First-principles data

According to MS0, MoCrIr₆ [P4/mmm] has an electronic density of states near the Fermi level (within about 0.2 eV) of 0.550 states/eV per atom, a spin polarization around the Fermi energy of 35.18 % and a largest single-site spin moment (m_max) of 2.341 μB.

According to r2SCAN, BaAg₂GeSSe₃ [Cm] has a volume of 26 Å^3/atom.

At the PBEsol+DMFT level, cupric hexafluorosilicate [P3̄1c] (lattice parameters set to CuGeF₆ values) shows a calculated band gap Eg of 7.0 eV.

According to r2SCAN, Pd₂Cu₂Ag₃ [Cm] (+1% biaxial strain parallel to (010)) has an electronic density of states near the Fermi level (within about 0.2 eV) of 0.285 states/eV per atom, a strain-induced change in total energy of 0.433 meV atom⁻¹ and a half-trace of the in-plane stress tensor (compression negative) of 0.405 GPa.